At the PBEsol level, Mg3Co2Ga (space group P4/mmm) shows an elastic constant C13 of 65.23 GPa, an elastic constant C33 of 74.71 GPa, an elastic constant C44 of 72.44 GPa, a largest atomic spin magnetic moment of 0.529 μB, a polycrystalline Poisson's ratio ν (Hill average) of 0.290 and a polycrystalline P-wave velocity of 4.995 km/s.